Simulation summary

[HSE06] Ba2CN2I2 (C2/m): E_f = -1.35 eV per atom
[HSE06] NpAc6O12 (R-3): computed direct band gap = 3.68 eV
[r2SCAN] Mg7Bi16LuO48 (Fmmm), (1 1 1) surface plane: surface energy = 1.29 J/m²
[r2SCAN] InB3O6 (C2), (0 2 1) surface plane: surface energy = 0.92 J/m²
[r2SCAN] HfTl2F6 (P-3m1): shear modulus = 12 GPa, Young's modulus E = 32 GPa
[r2SCAN+rVV10] Al2AgAsSe2 (I-4m2): energy cost of the most favourable interchange of two atoms of different species = 1.17 eV
[r2SCAN] GaCu3S4 (Pmn21): bulk modulus = 87 GPa
[r2SCAN, averaged at 300 K, over all directions] ordered In0.5Al0.5N (Pmc21): average hole effective mass = 1.08 m₀